compound  case  theory  remark  result
bare W(110) versus amorphous Si3N4 with 4.3 NH2 and 4.3 NH per nm²  initial uptake of Mo(CO)6 after the inhibitor trimethylamine (100 Pa; a full layer wherever it stays), precursor at 10 Pa  transition-state theory on r2SCAN+rVV10 (no better than guessing on published processes)  this method missed its lab check on sticking probabilities; first steps on ideal surfaces, not a film's selectivity; one patch of a glass that a learned potential made; the slab has a lower form; this approach missed its lab check on selectivity; uptake on W(110) is rough  decadic logarithm of the uptake rate ratio r(W(110))/r(Si3N4) at 150 °C 3.9; decadic logarithm of the uptake rate ratio r(W(110))/r(Si3N4) at 250 °C 2.8; decadic logarithm of the uptake rate ratio r(W(110))/r(Si3N4) at 350 °C 2.0
gaseous In(hfac)3  from the crystal with space group P21/c, 4 formula units per primitive cell, hypothetical packing copied from the Cr analogue  rev-vdW-DF2  -  net dipole moment 0.08 D; mean In–O bond distance 2.160 Å
two-atom system of uncharged F and Cl in free space  lowest potential curve found, separated-atom asymptote set to zero  scalar-relativistic Hartree-Fock  not checked against measurements  interaction energy at a separation of 0.8 Å 75.04 eV; interaction energy at a separation of 0.9 Å 41.27 eV; interaction energy at a separation of 1 Å 22.32 eV; interaction energy at a separation of 1.1 Å 11.59 eV; interaction energy at a separation of 1.2 Å 5.530 eV; interaction energy at a separation of 1.3 Å 2.198 eV
an isolated pair of neutral Ge and Se atoms  lowest electronic state found  scalar-relativistic r2SCAN  -  excitation energy from the lowest to the next electron configuration found at 0.45 Å 0.66 eV; excitation energy from the lowest to the next electron configuration found at 0.5 Å 0.66 eV; excitation energy from the lowest to the next electron configuration found at 0.6 Å 0.06 eV; excitation energy from the lowest to the next electron configuration found at 0.7 Å 0.68 eV
isolated Pb atom on substrate-free 1H-MoS2 single layer with a same-side S vacancy pair on nearest-neighbour sites of the upper face  -  RPBE on r2SCAN+rVV10 geometries  not checked against measurements; assumes that the spin changes freely  permeation barrier through the sheet from the upper side, relative to the adsorption site where the atom lands 6.24 eV; bottom-to-top penetration barrier (E_b) from the as-landed adsorbed state 4.99 eV
3.0×10²¹ cm⁻³ B-doped SiC (polytype 4H, P63mc, Si-site dopant fraction 6.25%)  neutral impurity under periodic boundary conditions, hexagonal-layer site surrounded by 4 C, site-symmetry group 3m, cell held at the undoped r2SCAN lattice, without spin-orbit coupling  LAK on r2SCAN geometries  the same calculation in HSE06 missed its lab check; another form is close in energy, and other methods may prefer it  computed bandgap shift of the undoped host with the same number of holes and a uniform compensating background 0.077 eV; optical effective mass for the same hole doping modelled by a uniform neutralising background instead of dopants 1.13 mₑ; unscreened free-carrier plasma energy of the dopant-free host under p-type jellium doping to the same carrier concentration 1.92 eV
low-density a-InGaZnO4 (ρ = 4.75 g/cm³)  O atom (bonded to 1 In, 1 Ga and 2 Zn; 2.98 Å from the defect) at an O vacancy holding one H (charge +1; as H on metal; the missing O was bonded to 1 In, 1 Ga and 2 Zn; nearest metals Zn at 1.7 Å, Zn at 1.9 Å, Ga at 2.2 Å, In at 2.5 Å and Zn at 3.1 Å)  DFT-r2SCAN  not checked against measurements; a learned potential made the glass; without the cell's charged background, about 0.2 eV higher per unit of positive charge; with the core hole its sign may differ  initial-state O 1s core-level binding energy shift relative to the O average in the defect-free film 0.31 eV; initial-state O 1s core-level shift (CLS) from the same atom's binding energy in the pristine structure -0.01 eV
reaction SiH3SiH2* → SiH3* + SiH2* on Si/Ti-terminated C54-TiSi2(131) (axes a < b < c)  -  harmonic transition-state theory on r2SCAN+rVV10//rev-vdW-DF2  the same calculation in rev-vdW-DF2 missed its lab check on barriers; an adsorbate has partly split  log10(k_1/s⁻¹), forward step, T = 200 °C 12.0; log10(k_1/s⁻¹), forward step, T = 300 °C 12.1; log10(k_1/s⁻¹), forward step, T = 400 °C 12.2